Sb2S3 in P-1 | DSH | calculated band gap 2.52 eV [measured: Sb2S3 (orthorhombic, Pnma): band gap 1.72 eV (298 K, direct)]